First-principles data

When a substitutional magnesium dopant in germanium (Ge) (at the experimental lattice parameters, charge state -2) is calculated with r²SCAN, the mean Bader charge per atom for 4 Ge atoms lying 2.5 Å from the defect center is -0.40 e and the mean Bader charge per atom for 12 Ge atoms lying 4.0 Å from the defect center is -0.01 e.